Calculated properties

1. Ga4Te3SSe2 [Cm]: HSE06 mean atomic volume 32.3 Å^3/atom
2. tetragonal Co2 Ni1 W1 [P4/mmm], with the lattice vectors of TiCo₂Ni: r2SCAN magnetization M 0.28 μB per atom
3. VF2Cl2 [P2/c], at 3 GPa: r2SCAN magnetization M 0.20 μB per atom
4. rock-salt zirconium nitride [Fm-3m], +0.8% (110) biaxial strain: HSE06 N(E) within ~0.2 eV of EF 0.287 states/eV per atom, average vF 11.62 10⁵ m/s
5. Hf5Ru3 [P4/mmm]: MACE-MPA-0 (machine-learned potential) G_Hill 70.65 GPa, modulus of elasticity (Hill average) 186.2 GPa, stiffness matrix element C11 302.2 GPa, stiffness matrix element C12 102.6 GPa, stiffness matrix element C13 109.4 GPa, stiffness matrix element C33 288.2 GPa
6. trigonal C1 N3 Nb2 W2 [P3m1]: HSE06 (remark: doubtful: it includes the strain energy of another functional's geometry) formation energy from the elements -0.64 eV atom⁻¹
7. full-Heusler Co₂MnGa, ε_[111] = +4.5%, uniaxial: LDA magnetization M 1.01 μB per atom [experiment: unstrained Co2MnGa (cubic Heusler, Fm-3m): saturation moment per atom 1.01 μB]
8. trigonal F2 Hf1 N2 O6 [P-3m1]: HSE06+D3 D_calc 4.314 g/cm^3, average nearest-neighbor distance 1.397 angstrom, lattice parameter a 5.029 angstrom, N-site bond length averaged over the 4 nearest neighbours 1.343 angstrom
9. tetragonal Ca1 Cu2 S4 Si1 [I-42m]: PBEsol bulk modulus B 68 GPa
10. cubic F1 Na3 Te1 [Pm-3m], -1.6% (001) biaxial strain: HSE12+SOC theoretical energy gap 3.50 eV
11. cubic Au3 Nb1 Se4 [P-43m]: LDA formation energy from the elements -0.13 eV atom⁻¹
12. Ba3AsBr3 [Pm-3m]: r2SCAN formation energy from the elements -2.23 eV atom⁻¹
13. orthorhombic ordered K₀.₇₅Na₀.₂₅Cl [Cmmm]: PBEsol (remark: without LO-TO splitting) ω_max(Γ) 174 cm-1
14. tetragonal Cu1 Ni1 V2 [P4/mmm]: r2SCAN (ρλ)_ab 6.108 10⁻¹⁶ Ω m², product of resistivity and electron mean free path along the c direction 11.66 10⁻¹⁶ Ω m²
15. Zn3Al [P63/mmc]: PBEsol+SOC N(E) within ~0.2 eV of EF 0.291 states/eV per atom
16. monoclinic Ga2 In3 N8 Sc3 [P2/m], +1.2% (010) biaxial strain: DD-r2SCANH theoretical energy gap 2.32 eV